Ti₂NbSiC₄ [P3m1, trigonal], (112̄0) surface plane, 6.5 Å film by hybrid DFT (HSE06) => calculated band gap 0.00 eV
Sn₂AuPdSr [P4/nmm, tetragonal], (100) surface plane, 9.3 Å film by HSEsol => calculated band gap 0.00 eV
Pt₂Ir₂La₂P₃ [I4̄m2, tetragonal], (100) surface plane, 4.1 Å film by DFT-PBEsol => calculated band gap 0.00 eV
CoIr₈ [I4/mmm, tetragonal], (100) surface plane, 4.0 Å film by hybrid DFT (HSE06) => calculated band gap 0.00 eV
Pd8InAl2 [C2/m], (100) surface, 6.4 Å film by DFT-PBEsol => calculated band gap 0.00 eV
CuCoRu [P3̄m1, trigonal], (101̄0) surface plane, 6.7 Å film by hybrid DFT (HSE06) => calculated band gap 0.00 eV
GaSi₂GeC₃N [Pm, monoclinic] by DD-PBE0 => calculated band gap 3.43 eV
ordered ScIn₂Te₂.₅S₁.₅ [Pm, monoclinic] by GAM => calculated band gap 0.00 eV
CoCrO4 [Cmcm] by hybrid DFT (HSE06) => calculated band gap 2.64 eV
Sc₂Ba₂Sb₂P [I4/mmm, tetragonal], (100) surface plane, 9.8 Å film by r2SCAN+SOC => calculated band gap 0.00 eV
Ta3Ti3In2 [I4mm] by DFT (LDA) => calculated band gap 0.00 eV
BiAu₂BaSb [P4/nmm, tetragonal], (100) surface plane, 9.9 Å film by hybrid DFT (HSE06) => calculated band gap 0.00 eV
FeIrB [Fdd2] by r2SCAN+rVV10 => calculated band gap 0.00 eV
Ir₂RuW₃ [P4/mmm, tetragonal], (101) surface plane, 10.7 Å film by hybrid DFT (HSE06) => calculated band gap 0.00 eV
Rh₃Zr₂Hf, film with its surfaces parallel to the (001) planes, about 15 Å thick (on the ordered crystal's own axes), with Co for the outermost Rh by DFT (r2SCAN) => calculated band gap 0.00 eV
InCa₃O [P6₃/mmc, hexagonal], (112̄0) surface plane, 10.2 Å film by HISS => calculated band gap 0.00 eV
Ba5AgZn4 [P4/mmm], (101) surface, 11.8 Å film by BEEF-vdW => calculated band gap 0.00 eV
ThCd2 [P6/mmm], (10-11) surface, 15.9 Å film by rev-vdW-DF2 => calculated band gap 0.00 eV
Sn₄Au₄Cu₃In [C2/m, monoclinic] by DFT (r2SCAN) => calculated band gap 0.00 eV
CdTl₂GeS₄ [I4̄2m, tetragonal], (100) surface plane, 3.8 Å film by hybrid DFT (HSE06) => calculated band gap 1.59 eV
WNb₂ [I4/mmm, tetragonal], (001) surface plane, 9.7 Å film by HSE03 => calculated band gap 0.00 eV
NiTaGe [Pnma, orthorhombic], (010) surface plane, 3.7 Å film by DFT-PBEsol => calculated band gap 0.00 eV
SnTa, film with its surfaces parallel to the (001) planes, about 11 Å thick by hybrid DFT (HSE06) => calculated band gap 0.00 eV
SnIn₂CdP₄ [I4̄2m, tetragonal] by TASK => calculated band gap 1.55 eV
Zn₄Ag₃CuLi [Imm2, orthorhombic] by HSE03 => calculated band gap 0.00 eV
Pd₂PtCo₃, film with its surfaces parallel to the (100) planes, about 11 Å thick (on the ordered crystal's own axes) by HISS => calculated band gap 0.00 eV
InIrY₂ [P4/mmm, tetragonal], (110) surface plane, 7.3 Å film by HISS => calculated band gap 0.00 eV
Hg₂Yb [P6/mmm, hexagonal], (112̄0) surface plane, 9.7 Å film by HSE03 => calculated band gap 0.00 eV
Sn₂Pd₄Ca [I4/mcm, tetragonal], (101) surface plane, 11.6 Å film by hybrid DFT (HSE06) => calculated band gap 0.00 eV
AlIn₄N₃P₂ [R3m, rhombohedral], (112̄0) surface plane, 3.7 Å film by hybrid DFT (HSE06) => calculated band gap 2.42 eV
Zr4CO [P2/m] by DFT (LDA) => calculated band gap 0.00 eV
Ti₂HfSi₂ [P4/mbm, tetragonal], (100) surface plane, 3.4 Å film by PBEsol+DMFT => calculated band gap 0.00 eV